Relaxed structures from a DFT study of N on P's site at the P core of the 30° Shockley partial in InP (F-43m)

They can include metastable forms and reference structures, such as a clean host or a free molecule. Learned potentials proposed many of the starting structures, and made any amorphous part.

The defect in the dipole's cell (In288NP287), relaxed in r2SCAN:
576
Lattice="22.3452 -20.4671 0.9988 21.172 20.4671 -0.9253 0 0 16.707" pbc="T T T"
P 13.002 9.779 -0.405
In 27.547 7.226 -0.256
P 27.511 9.785 -0.255
In 15.431 10.626 -0.274
In 29.901 10.665 -0.339
P 17.894 6.389 -0.227
P 25.142 6.377 -0.196
In 20.315 7.234 -0.192
P 20.296 9.793 -0.206
In 22.71 10.654 -0.201
P 15.468 13.189 -0.247
P 22.731 13.218 -0.16
In 17.893 14.04 -0.17
In 25.138 14.105 -0.194
In 25.216 3.82 -0.136
P 17.974 16.598 -0.075
P 25.2 16.68 -0.107
In 20.399 17.464 -0.054
In 15.819 0.438 0.032
In 22.936 0.413 0.022
P 13.468 -0.481 0.138
In 27.998 -2.979 0.234
In 13.534 -3.037 0.291
P 30.531 -7.23 0.392
P 32.979 -3.74 0.369
In 11.172 -6.559 0.487
In 32.951 -6.32 0.484
P 11.21 -4.044 0.493
P 8.727 -7.255 0.626
In 6.359 -2.671 0.765
In 35.421 -2.925 0.851
N 6.441 -0.427 0.873
In 4.386 0.35 0.981
P 42.987 -0.447 1.1
In 40.59 0.423 1.169
P 4.478 2.929 1.247
P 35.629 -0.393 1.283
In 6.873 3.874 1.327
P 6.928 6.415 1.425
In 35.93 3.886 1.519
P 9.913 -0.641 1.608
P 35.97 6.439 1.559
In 9.368 7.208 1.618
P 11.876 2.919 1.717
P 33.523 3.132 1.689
In 31.142 7.298 1.702
P 31.124 9.848 1.73
In 11.798 10.674 1.665
In 14.29 3.822 1.845
P 14.237 6.378 1.763
P 28.76 6.392 1.826
P 16.653 9.784 1.824
In 26.312 10.644 1.837
In 28.825 3.83 1.887
P 21.523 6.378 1.903
In 16.663 7.226 1.851
In 23.935 7.229 1.892
P 23.906 9.788 1.883
In 19.075 10.633 1.881
P 19.098 13.191 1.92
P 26.304 13.205 1.877
In 21.513 14.047 1.935
P 31.268 -0.45 1.978
P 19.177 2.974 1.951
P 26.426 2.971 1.956
In 21.592 3.822 1.967
P 21.578 16.604 2.032
In 23.987 17.474 2.003
P 24.173 -0.443 2.107
In 12.191 0.413 2.146
In 19.332 0.424 2.128
In 26.575 0.416 2.07
P 16.927 -0.429 2.175
P 19.543 -17.484 2.299
In 21.951 -16.627 2.251
P 22.013 -14.068 2.336
In 24.431 -13.223 2.343
In 21.997 -6.396 2.339
P 21.928 -3.84 2.261
In 17.096 -2.982 2.296
In 24.342 -2.994 2.269
In 33.515 0.664 2.333
In 17.202 -13.195 2.398
P 24.45 -10.662 2.373
P 17.202 -10.639 2.427
In 19.612 -9.797 2.376
In 26.868 -9.811 2.417
P 26.858 -7.251 2.385
P 19.584 -7.24 2.357
In 14.75 -6.405 2.447
P 14.701 -3.847 2.404
P 29.235 -3.838 2.356
In 31.655 -2.949 2.394
In 29.28 -6.396 2.46
In 9.954 -3.098 2.485
P 31.732 -10.684 2.562
In 12.373 -9.816 2.566
P 12.353 -7.265 2.609
P 34.167 -7.218 2.601
In 7.654 0.321 2.607
In 7.51 -6.362 2.696
P 7.523 -3.789 2.747
In 36.601 -6.398 2.829
P 36.665 -3.838 2.921
In 39.113 -3.008 3.018
P 3.076 -0.441 3.046
In 0.664 0.427 3.126
P 39.385 -0.46 3.236
P 8.095 2.837 3.35
In 36.991 0.374 3.352
P 37.105 2.96 3.572
In 10.542 3.689 3.735
P 10.571 6.283 3.727
In 34.773 7.27 3.664
In 32.379 3.992 3.805
P 32.341 6.523 3.794
In 12.988 7.2 3.834
P 13.002 9.777 3.772
In 29.915 10.689 3.822
In 27.554 7.245 3.915
P 27.521 9.804 3.916
In 15.428 10.633 3.902
P 15.457 13.197 3.929
P 15.517 2.967 3.967
P 30.035 2.971 3.963
In 17.947 3.814 4.026
In 25.215 3.824 4.036
P 17.883 6.371 3.95
P 25.15 6.383 3.977
In 20.304 7.219 3.986
P 20.284 9.777 3.97
In 22.698 10.631 3.976
P 22.711 13.189 4.016
In 17.884 14.042 4.01
In 25.118 14.05 3.985
In 30.124 0.391 4.105
P 22.812 2.97 4.062
P 17.953 16.6 4.113
P 25.183 16.607 4.068
In 20.374 17.468 4.125
P 27.733 -0.451 4.196
P 20.573 -0.439 4.202
In 15.643 0.421 4.229
In 22.97 0.417 4.186
P 23.155 -17.483 4.331
In 25.584 -16.654 4.325
In 20.718 -2.991 4.344
In 18.325 -16.631 4.396
P 25.642 -14.087 4.426
In 20.8 -13.214 4.429
P 23.21 -7.248 4.435
In 18.377 -6.396 4.448
P 18.314 -3.841 4.377
P 25.565 -3.848 4.377
In 27.985 -2.994 4.419
P 13.2 -0.438 4.359
P 18.392 -14.067 4.473
In 28.053 -13.208 4.507
P 20.815 -10.653 4.462
P 28.092 -10.646 4.519
In 16.001 -9.8 4.526
In 23.231 -9.807 4.456
P 15.973 -7.247 4.518
In 25.629 -6.405 4.462
P 32.994 -3.728 4.543
In 13.471 -2.987 4.472
P 13.599 -10.653 4.622
In 30.521 -9.797 4.63
P 30.535 -7.223 4.568
In 11.108 -6.357 4.67
In 32.955 -6.312 4.659
P 11.054 -3.766 4.689
P 8.712 -7.215 4.775
In 6.419 -2.993 4.921
P 6.719 -0.44 4.94
In 35.461 -2.968 5.021
In 4.284 0.414 5.144
In 33.599 0.659 5.132
P 42.93 -0.44 5.262
In 40.529 0.424 5.359
P 4.444 2.967 5.422
In 6.882 3.792 5.435
P 35.846 -0.469 5.484
P 6.933 6.36 5.579
In 35.956 3.896 5.677
P 35.977 6.446 5.741
In 9.36 7.199 5.782
In 11.794 10.672 5.839
P 11.828 2.881 5.915
P 33.565 3.112 5.863
P 14.224 6.356 5.944
In 31.134 7.312 5.898
P 31.117 9.86 5.905
In 14.261 3.791 6.028
In 28.813 3.835 6.029
P 28.754 6.397 5.998
In 16.652 7.213 6.026
P 16.646 9.774 5.997
In 26.308 10.621 6.017
P 19.185 2.972 6.126
P 26.416 2.971 6.13
In 21.598 3.818 6.143
P 21.524 6.373 6.078
In 23.936 7.219 6.066
P 23.9 9.775 6.06
In 19.068 10.623 6.056
P 19.092 13.182 6.093
P 26.297 13.174 6.061
In 21.505 14.041 6.109
P 31.473 -0.378 6.18
P 21.57 16.599 6.197
In 23.979 17.47 6.163
P 16.957 -0.438 6.274
P 24.145 -0.447 6.299
In 19.355 0.422 6.264
In 26.537 0.416 6.271
In 21.937 -16.624 6.423
P 21.924 -3.842 6.447
P 19.526 -17.484 6.472
P 22.007 -14.065 6.509
In 24.424 -13.216 6.509
P 24.451 -10.655 6.544
P 19.581 -7.239 6.542
In 21.994 -6.398 6.52
P 14.705 -3.857 6.532
P 29.262 -3.815 6.53
In 17.098 -2.99 6.453
In 24.337 -2.997 6.451
In 17.208 -13.19 6.575
P 17.203 -10.635 6.612
In 19.612 -9.795 6.556
In 26.87 -9.799 6.599
P 26.868 -7.238 6.563
In 14.754 -6.412 6.604
In 29.293 -6.378 6.636
In 31.685 -2.904 6.57
In 12.094 0.401 6.561
P 31.729 -10.692 6.734
In 12.371 -9.823 6.702
P 12.354 -7.274 6.697
P 34.163 -7.22 6.776
In 7.522 -6.443 6.906
In 9.923 -3.102 6.917
In 36.597 -6.401 7.017
P 7.522 -3.896 7.005
P 36.652 -3.843 7.127
In 39.092 -2.993 7.206
P 3.006 -0.436 7.196
In 7.683 0.45 7.2
In 0.614 0.432 7.278
P 39.333 -0.44 7.451
In 36.936 0.452 7.601
P 8.087 2.965 7.569
P 9.925 -0.63 7.74
P 37.106 3.009 7.76
In 34.76 7.283 7.842
In 10.557 3.741 7.935
P 10.573 6.32 7.904
P 13.005 9.789 7.948
In 32.364 3.914 7.954
P 32.346 6.472 7.962
In 12.993 7.216 8.01
In 29.904 10.65 8.015
P 15.547 2.974 8.139
P 29.999 3.006 8.129
P 17.891 6.385 8.126
In 27.547 7.219 8.098
P 20.282 9.78 8.147
P 27.511 9.775 8.098
In 15.433 10.63 8.079
P 15.466 13.191 8.106
In 30.18 0.457 8.211
P 22.808 2.965 8.244
In 17.962 3.834 8.196
In 25.215 3.816 8.218
P 25.14 6.372 8.158
In 20.311 7.224 8.161
In 22.696 10.626 8.152
P 22.698 13.183 8.193
In 17.889 14.041 8.184
In 25.103 14.033 8.158
P 25.13 16.587 8.242
P 27.785 -0.433 8.343
P 17.964 16.599 8.278
In 20.386 17.468 8.3
P 20.528 -0.435 8.391
In 15.853 0.441 8.384
In 22.935 0.411 8.375
P 23.141 -17.479 8.503
In 25.561 -16.616 8.5
In 20.7 -2.988 8.523
P 13.516 -0.482 8.489
In 18.338 -16.621 8.579
P 25.635 -14.061 8.599
In 20.805 -13.21 8.608
P 20.822 -10.651 8.639
In 23.237 -9.805 8.633
P 23.218 -7.246 8.611
In 18.361 -6.392 8.628
In 25.636 -6.398 8.64
P 18.291 -3.834 8.558
P 25.578 -3.84 8.553
In 13.544 -3.036 8.646
In 27.998 -2.979 8.588
P 18.397 -14.06 8.652
In 28.065 -13.233 8.665
P 28.096 -10.665 8.69
In 15.983 -9.795 8.705
P 15.951 -7.237 8.7
P 30.532 -7.229 8.745
P 32.981 -3.739 8.723
P 13.57 -10.626 8.801
In 30.52 -9.804 8.804
In 11.172 -6.568 8.84
In 32.952 -6.319 8.838
P 11.222 -4.052 8.849
P 8.731 -7.275 8.977
In 6.342 -2.999 9.101
In 35.424 -2.924 9.204
P 6.404 -0.435 9.227
In 4.066 0.468 9.346
P 42.966 -0.442 9.455
In 40.573 0.423 9.522
P 35.64 -0.392 9.637
P 4.408 3.001 9.6
In 6.859 3.825 9.656
P 6.925 6.382 9.775
In 35.932 3.885 9.872
P 35.97 6.438 9.912
P 9.966 -0.636 9.986
P 33.524 3.132 10.042
In 9.361 7.205 9.969
In 11.796 10.674 10.018
P 11.887 2.92 10.067
P 14.241 6.382 10.116
In 31.141 7.301 10.061
P 31.12 9.851 10.095
In 14.296 3.825 10.195
In 28.825 3.83 10.242
P 28.759 6.392 10.183
In 16.666 7.227 10.205
In 23.934 7.221 10.247
P 16.652 9.785 10.178
P 23.902 9.778 10.237
In 19.073 10.631 10.235
In 26.31 10.626 10.193
P 26.305 13.182 10.23
P 31.272 -0.45 10.331
P 19.176 2.973 10.306
P 26.425 2.971 10.311
In 21.591 3.819 10.322
P 21.521 6.374 10.257
P 19.091 13.189 10.275
In 21.505 14.042 10.29
In 26.574 0.415 10.424
P 21.565 16.6 10.384
In 23.974 17.462 10.354
P 16.938 -0.428 10.537
P 24.171 -0.442 10.462
In 12.237 0.409 10.491
In 19.34 0.424 10.486
In 21.938 -16.621 10.604
P 21.928 -3.841 10.616
In 24.341 -2.994 10.623
P 19.533 -17.484 10.652
P 22.01 -14.063 10.689
In 24.425 -13.213 10.696
P 24.449 -10.654 10.726
In 19.612 -9.798 10.729
P 26.86 -7.255 10.739
P 19.583 -7.241 10.711
In 21.997 -6.398 10.693
P 29.235 -3.839 10.71
In 17.099 -2.982 10.652
In 31.656 -2.949 10.747
In 33.521 0.663 10.685
In 17.203 -13.196 10.751
P 17.202 -10.64 10.78
In 26.872 -9.817 10.773
In 14.748 -6.404 10.802
In 29.281 -6.397 10.814
P 14.704 -3.847 10.762
In 9.959 -3.1 10.83
P 31.729 -10.686 10.915
In 12.371 -9.817 10.923
P 12.351 -7.266 10.966
P 34.166 -7.217 10.955
In 7.529 -6.426 11.078
P 7.554 -3.874 11.14
In 36.601 -6.397 11.184
In 7.818 0.425 11.194
P 36.665 -3.837 11.276
In 39.113 -3.007 11.377
P 2.975 -0.446 11.445
In 0.59 0.433 11.516
P 39.394 -0.459 11.604
In 36.998 0.373 11.712
P 8.13 2.926 11.737
P 37.105 2.959 11.927
In 34.774 7.27 12.018
In 10.586 3.725 12.094
P 10.582 6.308 12.08
P 32.342 6.522 12.15
P 13.007 9.787 12.127
In 32.381 3.991 12.158
In 12.998 7.214 12.186
In 29.916 10.689 12.198
P 15.516 2.97 12.324
P 30.036 2.971 12.317
P 17.884 6.372 12.305
P 25.15 6.383 12.334
In 20.304 7.22 12.34
In 27.554 7.245 12.273
P 20.285 9.778 12.324
P 27.521 9.804 12.277
In 15.432 10.638 12.257
In 22.699 10.631 12.329
P 15.46 13.202 12.285
In 25.121 14.049 12.33
P 22.811 2.97 12.417
In 17.945 3.815 12.38
In 25.215 3.825 12.392
P 22.713 13.19 12.367
In 17.886 14.044 12.367
P 25.187 16.606 12.411
P 27.734 -0.451 12.55
In 22.97 0.418 12.542
In 30.126 0.39 12.458
P 17.956 16.602 12.471
In 20.378 17.468 12.486
P 20.574 -0.439 12.562
In 15.649 0.425 12.589
P 23.134 -17.477 12.688
In 25.552 -16.612 12.694
P 18.315 -3.841 12.733
P 25.565 -3.849 12.73
In 20.718 -2.991 12.699
P 13.206 -0.434 12.721
In 18.325 -16.632 12.753
P 18.393 -14.068 12.828
P 25.633 -14.058 12.79
In 20.802 -13.214 12.786
P 20.816 -10.653 12.817
In 23.232 -9.809 12.814
P 23.21 -7.25 12.79
In 18.377 -6.396 12.802
In 25.63 -6.405 12.815
In 13.471 -2.985 12.829
In 27.985 -2.994 12.772
In 28.063 -13.228 12.863
P 28.096 -10.661 12.875
In 16.001 -9.8 12.88
P 15.973 -7.247 12.873
P 30.535 -7.226 12.922
P 32.994 -3.729 12.897
P 13.6 -10.653 12.977
In 30.521 -9.8 12.985
In 11.107 -6.355 13.027
In 32.955 -6.313 13.014
P 11.053 -3.765 13.041
P 8.714 -7.217 13.178
In 6.423 -2.992 13.269
In 35.461 -2.969 13.376
P 6.718 -0.442 13.42
In 4.285 0.419 13.475
In 33.601 0.656 13.485
P 42.934 -0.442 13.675
In 40.532 0.423 13.739
P 35.848 -0.47 13.841
P 4.442 2.97 13.759
In 6.885 3.771 13.844
P 6.939 6.344 13.948
In 35.957 3.895 14.032
P 35.979 6.445 14.095
In 9.361 7.197 14.142
P 33.567 3.109 14.216
In 11.794 10.671 14.195
P 11.821 2.89 14.279
P 14.225 6.358 14.298
In 31.136 7.309 14.255
P 31.122 9.856 14.271
In 14.259 3.794 14.387
In 28.814 3.835 14.383
P 21.526 6.378 14.433
P 28.755 6.397 14.354
In 16.654 7.216 14.381
In 23.937 7.227 14.422
P 16.65 9.777 14.352
P 23.905 9.786 14.415
In 19.073 10.627 14.411
In 26.31 10.639 14.374
P 19.102 13.186 14.448
P 26.298 13.198 14.418
P 31.474 -0.379 14.533
P 19.184 2.974 14.48
P 26.417 2.972 14.484
In 21.598 3.822 14.498
In 21.517 14.046 14.464
In 24.001 17.477 14.514
P 16.95 -0.437 14.639
In 19.349 0.423 14.624
In 26.538 0.416 14.624
P 21.59 16.604 14.55
P 24.147 -0.447 14.654
P 19.526 -17.483 14.832
In 21.937 -16.624 14.789
P 21.925 -3.842 14.802
In 17.097 -2.989 14.808
In 24.338 -2.997 14.805
P 22.007 -14.065 14.87
In 17.21 -13.191 14.929
In 24.425 -13.218 14.885
P 24.452 -10.657 14.906
In 19.613 -9.796 14.911
In 26.871 -9.802 14.95
P 19.582 -7.239 14.896
P 26.868 -7.24 14.914
In 21.995 -6.398 14.874
P 14.704 -3.855 14.889
P 29.262 -3.816 14.883
In 31.685 -2.905 14.923
In 12.06 0.406 14.905
P 17.204 -10.636 14.965
In 14.755 -6.411 14.959
In 29.292 -6.379 14.99
P 31.729 -10.694 15.09
In 12.373 -9.82 15.058
P 12.355 -7.271 15.054
P 34.163 -7.221 15.132
In 7.506 -6.378 15.29
In 9.912 -3.099 15.261
In 36.597 -6.402 15.373
P 7.49 -3.812 15.409
P 36.653 -3.844 15.483
In 39.093 -2.994 15.564
P 3.11 -0.439 15.583
In 0.692 0.426 15.668
P 39.327 -0.442 15.819
In 7.524 0.335 15.793
In 36.932 0.453 15.961
P 8.043 2.884 15.981
P 9.869 -0.631 16.083
P 37.106 3.009 16.116
In 34.761 7.283 16.194
In 10.519 3.707 16.301
In 32.365 3.909 16.307
P 10.561 6.295 16.261
P 32.35 6.465 16.315
In 12.983 7.203 16.363
P 15.543 2.974 16.495
P 29.999 3.005 16.482
In 30.18 0.456 16.563
P 22.809 2.967 16.597
In 17.96 3.835 16.55
P 20.529 -0.434 16.745
P 27.785 -0.434 16.696
P 23.162 -17.482 16.86
In 25.594 -16.657 16.875
In 18.338 -16.621 16.937
P 18.292 -3.834 16.911
P 25.578 -3.84 16.905
In 20.701 -2.987 16.876
P 18.396 -14.06 17.007
P 25.645 -14.09 16.964
In 20.804 -13.21 16.966
In 28.063 -13.227 17.017
P 20.821 -10.651 16.994
P 28.094 -10.661 17.043
In 23.236 -9.805 16.991
P 23.218 -7.246 16.966
In 18.363 -6.392 16.981
In 25.636 -6.397 16.991
In 15.985 -9.795 17.058
P 15.954 -7.238 17.053
P 13.574 -10.627 17.154
In 30.519 -9.804 17.158
